DFT (r2SCAN) predicts that Sr2Pd4GaAs3 (P-4m2) has a mean Bader charge (Sr) of 1.42 e, a mean Bader charge (Pd) of -0.48 e, a mean Bader charge (Ga) of 0.32 e and a mean Bader charge (As) of -0.41 e.

DFT (r2SCAN) gives LiCaLaS3 (Pnma) a mean Bader charge (Li) of 0.86 e, a mean Bader charge (Ca) of 1.56 e, a mean Bader charge (La) of 1.91 e and a mean Bader charge (S) of -1.44 e.

DFT (r2SCAN) gives Y3Mg3N (Fd-3m) a mean Bader charge (Y) of 1.34 e and a mean Bader charge (N) of -2.05 e.

DFT (r2SCAN) predicts that CuZr2S4 (Fd-3m) has a mean Bader charge (Cu) of 0.61 e, a mean Bader charge (Zr) of 2.06 e and a mean Bader charge (S) of -1.18 e.

r2SCAN+rVV10 gives K3NdBi2Se6 (C2/m) a mean Bader charge (K) of 0.80 e, a mean Bader charge (Nd) of 1.89 e, a mean Bader charge (Bi) of 1.20 e and a mean Bader charge (Se) of -1.11 e.

DFT (r2SCAN) gives La3Co4Sn4 (I-43m) a mean Bader charge (La) of 1.34 e, a mean Bader charge (Co) of -0.32 e and a mean Bader charge (Sn) of -0.69 e.

DFT (r2SCAN) predicts that Ba2AuZn5 (Cmcm) has a mean Bader charge (Ba) of 1.22 e, a mean Bader charge (Au) of -1.12 e and a mean Bader charge (Zn) of -0.26 e.

r2SCAN+rVV10 gives C10H14CdN4O4 (P-1) a mean Bader charge (Cd) of 1.39 e, a mean Bader charge (C) of 0.51 e, a mean Bader charge (O) of -1.28 e, a mean Bader charge (N) of -0.84 e and a mean Bader charge (H) of 0.14 e.

r2SCAN+rVV10 predicts that Bi2Cu2InO4Te2 (I4/mmm) has a mean Bader charge (Bi) of 1.76 e, a mean Bader charge (Cu) of 0.21 e, a mean Bader charge (In) of 2.01 e, a mean Bader charge (O) of -1.24 e and a mean Bader charge (Te) of -0.48 e.

DFT (r2SCAN) gives Sm3Re2O9 (P-1) a mean Bader charge (Sm) of 2.26 e, a mean Bader charge (Re) of 2.19 e and a mean Bader charge (O) of -1.24 e.

DFT (r2SCAN) predicts that YbPdIn2 (Cmcm) has a mean Bader charge (Yb) of 1.37 e, a mean Bader charge (Pd) of -1.15 e and a mean Bader charge (In) of -0.11 e.

r2SCAN+U gives PbMnCr2O8 (C2/m) a mean Bader charge (Pb) of 1.58 e, a mean Bader charge (Mn) of 1.70 e, a mean Bader charge (Cr) of 2.19 e and a mean Bader charge (O) of -0.96 e.